Simulation summary

initially bare Rh(100), after adsorbing 13.9 I per nm², removal of one surface atom as RhI4(g), 1.15 nm² cell by rev-vdW-DF2//r2SCAN+rVV10 (remark: not checked against measurements; a rebuilt layer, which a real surface needn't reach; an upper bound; r2SCAN+rVV10's magnetism here may be an artefact) -> removal energy of the most easily removed site found, with surface species providing any ligands 1.93 eV
the reaction Si3H8* + F* → SiH3SiH2SiH2* + HF* on Si-terminated tetragonal MoSi2(112) precovered with 14.5 F per nm², 1.24 nm² cell by harmonic transition-state theory on r2SCAN+rVV10//rev-vdW-DF2 (remark: the same calculation in rev-vdW-DF2 missed its lab check on clean surfaces' barriers; the surface itself rearranges; an adsorbed state may be short-lived; the layer rearranges into a higher form than its reference, and a lower one may exist; the layer has a lower arrangement that the search missed; the barrier may be far too high, as the path may not begin at the reactant's lowest pose; may include a further rebuilding of the surface) -> log10 of the reverse rate constant in s⁻¹ at 300 °C, per site at unit coverages -8.2
(100) surface of LiF, ligand transfer F* + NbCl5 → Cl* + NbFCl4, which hands Cl to a top Li atom (originally bonded to 5 F), surface unit cell of 1.18 nm² by rev-vdW-DF2//r2SCAN+rVV10 (remark: not checked against measurements) -> adsorption energy of the unreacted molecule (negative = exothermic) -0.97 eV, energy of reaction between the separated reactants and the separated products 0.15 eV, reaction energy from the separated reactants to the adsorbed products, before desorption -0.61 eV, product desorption energy 0.75 eV
NbC in Fm-3m, Ti migration by the interstitial mechanism by r²SCAN (remark: not checked against measurements) -> activation energy for migration in three dimensions 0.80 eV, solution energy at the highest saddle point, relative to bulk Ti 8.11 eV
interstitial hydrogen near the interface between amorphous SiO2 and monolayer MoS2, at a depth of 0.4 Å inside the single-layer MoS2 measured from interface 1, with 1 O bond(s) in the +1 charge state and 1 S bond(s) in the -1 charge state by r2SCAN+rVV10 (remark: one site in one model; the same calculation in HSE06 missed its lab check) -> (0/-1) charge transition level above the VBM of monolayer MoS2 1.53 eV
a free-standing (101) film of 6 cation layers cut from anatase (I41/amd) TiO2, 2×1 cell, bare, doped with 2 Lu for Ti and 1 O vacancy per 39 Å² cell, dopants in the middle layers by one-shot HSE06 on r2SCAN+rVV10 orbitals and geometries (remark: not checked against measurements) -> solution energy (taking up bixbyite Lu2O3 and giving off rutile TiO2) 0.990 eV per Lu
oxidation of Si(OH)-H at its Si-H bond, on an edge of an H-capped ten-atom cage cluster of silicon mimicking the (100) face, by H2O2 with HF in aqueous solution, stepwise oxidation by 1 molar preassociated etchant with 3 added explicit waters by ωB97M-V/SMD//B3LYP-D4 (remark: this method missed its lab check) -> relative Gibbs energy of the pre-reactive complex (25 °C, separated reactants as zero) 23.8 kJ/mol, Gibbs free energy of the first transition state (Si-O bond formation and 2 H transfers) relative to the separated reactants at 25 °C 71.1 kJ/mol, ΔG of the adduct intermediate with respect to the separate reactants at 25 °C 60.5 kJ/mol, free energy of the second transition state with respect to the isolated reactants, H–O bond making, Si–H bond breaking, O–O bond breaking and 2 H transfers, 25 °C 106.6 kJ/mol, ΔGPC relative to isolated reactants (T = 25 °C) -421.9 kJ/mol
rhombohedral Sb2Te3 in #166, Ba_Sb by HSE06 (remark: this method missed its lab check) -> highest stable defect charge state 0.00 e, lowest value of q among the stable charge states -1 e